DFT results

## tetragonal hafnium cobalt boride HfCo2B2 in I4/mmm, no. 139, compare: mixture
LDA results
DFT-LDA bandgap E_g: 0.00 eV

## cubic intermetallic MoZn7 in Fm-3m, no. 225, compare: mixture
LDA results
DFT-LDA bandgap E_g: 0.00 eV